Simulation summary

At the HSE06 hybrid DFT level, trigonal intermetallic Ni2CuGa3 (P-3m1) shows a lowest zone-center optical phonon frequency (negative if imaginary) of 78.73 cm⁻¹. According to GGA-PBEsol, Ca2PdAu (Amm2) has an atomic volume of 24 Å³/atom. According to DFT-LDA, tetragonal iron cobalt aluminum carbide (FeCo2AlC) (P4/mmm) ((100) in-plane biaxial strain of -2%) has a density of states within about 0.2 eV of the Fermi energy of 0.983 states/eV per atom and a maximum atom-resolved spin moment of 0.021 μB. At the r2SCAN meta-GGA level, orthorhombic vanadium zirconium titanium nitride (VZr2TiN4) (Cmmm) (remark: doubtful) shows a formation enthalpy of -1.7 eV per atom. At the rVV10 level, monoclinic HfZrSe2Te2 (Cm) ((100) in-plane biaxial strain of +3%) (remark: doubtful: the gap is so narrow that the bands may be crossed or inverted) shows a calculated bandgap of 0.1 eV. At the DFT-LDA level, cubic Ag4I3Cl (Pm-3m) shows a calculated bandgap of 0.0 eV. According to r2SCAN+D3(BJ), rhombohedral hafnium tin telluride (HfSn2Te6) (R-3) (at 2 gigapascals) has an atomic volume of 30 Å³/atom. At the r2SCAN meta-GGA level, cubic zinc tin fluoride (ZnSnF6) (Fm-3m) shows a conduction-band effective mass of 0.46 m_e.